First-principles data

According to rVV10+SOC, PuBr3 [Cmcm, orthorhombic] has a maximum site-projected spin moment of 4.731 μ_B and a maximum magnitude of the site-projected orbital moment of 2.939 μ_B.

At the r2SCAN level, a Re_Ta center in wolframite-type ScTaO4 (1 in 4) (remark: doubtful: differences from other cells or methods may come from unequal k-meshes, smearings or other settings) shows a maximum site-projected spin moment of 1.028 μ_B.

According to HISS, the LiCrSe2(11-20) surface [R-3m, rhombohedral] (7.3 Å film) has a maximum site-projected spin moment of 3.246 μ_B.

According to HSE12s, BaGdO3 [R-3c, rhombohedral] has a maximum site-projected spin moment of 6.854 μ_B.

At the HSE12s level, a sheet of VPt3S2Se6 [Pm] (2 layers) shows a maximum site-projected spin moment of 1.425 μ_B.

According to HSE06, the CuTa2O6(100) surface [Imm2, orthorhombic] (11.3 Å film) has a maximum site-projected spin moment of 0.734 μ_B.

At the HSE06 level, a (10-10) thin film of Mn3Ga (about 9 Å thick, with Zn for the outermost Ga) shows a maximum site-projected spin moment of 3.785 μ_B.

According to HSE12s, the Cs2OsCl5Br(100) surface [I4mm, tetragonal] (10.9 Å film) has a maximum site-projected spin moment of 1.482 μ_B.

According to CAM-B3LYP, an Au_Sb^× center in Ba2AuSb [Fm-3m, cubic] (32-atom cell) has a maximum site-projected spin moment of 0.020 μ_B.

At the MS-B86bl level, KH3Cu2P2O8F2 [C2/m, monoclinic] shows a maximum site-projected spin moment of 0.727 μ_B.

According to r2SCAN, KFeAgF6 [C2, monoclinic] has a maximum site-projected spin moment of 4.069 μ_B.

According to PBEsol+U, Y2VO5 [C2/c, monoclinic] has a maximum site-projected spin moment of 0.949 μ_B.

According to PBEsol, the HfFe2Ge(110) surface [Fm-3m, cubic] (4.2 Å film) has a maximum site-projected spin moment of 1.007 μ_B.

According to rVV10+U, a two-dimensional structure of PuI3 [Cmcm, orthorhombic] (2 layers) has a maximum site-projected spin moment of 5.124 μ_B.

At the SOGGA level, LiCrP2O7 [P2_1, monoclinic] shows a maximum site-projected spin moment of 2.782 μ_B.

At the r2SCAN level, the AgMnBr3(010) surface [C2/m, monoclinic] (12.2 Å film) (remark: doubtful: the result may have an error that comes from the set-up or the analysis) shows a maximum site-projected spin moment of 4.607 μ_B.